PBEsol run on WAl12 in Im-3, (001) surface, 7.5 Å film finished: nearest-neighbor distance averaged over all atoms = 2.677 angstrom, slab thickness d between the centres of the outermost atoms = 6.293 angstrom, closest atom–atom distance = 2.648 angstrom